Compound & Space group & System & Method & Remark & Surface energy [J/m²] \\
\hline
Tc$_{2}$Mo$_{2}$C$_{3}$ (10$\bar{1}$1) surface & P6$_{3}$/mmc & - & r2SCAN & - & 3.2 \\
ZnNi$_{4}$Hf (3 1 1) surface & F$\bar{4}$3m & spin-unpolarized & r2SCAN & - & 2.3 \\
Mg$_{4}$LiSbTe$_{3}$ (01$\bar{1}$2) surface & R3m & - & r²SCAN+rVV10 & may be polar & 0.5 \\
Ru$_{2}$Fe$_{2}$ZrHfSi$_{2}$ (1 1 2) surface & P$\bar{4}$m2 & spin-unpolarized & r2SCAN & - & 2.4 \\